Simulation summary

Compound & Symmetry & Theory & ΔE$_{mix}$ vs. P4/nmm ZrSe and P4/nmm ZrTe [meV/atom] \\
\hline
ordered ZrTe$_{0.25}$Se$_{0.75}$ & No. 107 & RPA@r2SCAN & 33.41 \\